crystal & space group & method & calculated band gap [eV] \\
\hline
Ge₃As₂P & C2/m, no. 12 & G0W0 with spin-orbit coupling & 1.5 \\